Calculated properties

1. tetragonal Mn-Ir-Co compound MnIr<sub>2</sub>Co (space group P4/mmm, tetragonal): SevenNet-0 (machine-learned potential) cell volume per atom 12.8 A^3/atom
2. ZrTiS2 (space group Pmmn), 2 + 2 superlattice: PBEsol formation energy per atom -1.63 eV/atom